monoclinic Fr1 Ga1 H1 O10 P3 (No. 5) by r²SCAN → mh* along a 3.6 m_0
FrFe2Se3 (Cmcm) by r2SCAN+rVV10 → hole effective mass along the c axis 1.7 m_0, hole mass along the b-axis 6.9 m_0, mh* along a 7.1 m_0
triclinic Nb2 Ni1 O6 (No. 2) by r2SCAN+U → hole effective mass at 3° from the a axis 4.9 m_0, mh* (15° from c) 19 m_0
triclinic Cs1 F6 H1 Rh1 (No. 2) by r²SCAN → effective hole mass at 2 degrees from the direction perpendicular to the a–c plane 5.7 m_0, hole effective mass at 3° from the a axis 12 m_0